{"compound": "TaW", "space_group": "Cmmm", "method": "DFT-r2SCAN", "V/N [Å³/atom]": 16.8}
{"compound": "Zr2NbO6", "space_group": "Immm", "method": "DFT-PBEsol", "density of states N(E) averaged over approximately E_F ± 0.2 eV [states/eV per atom]": 0.619}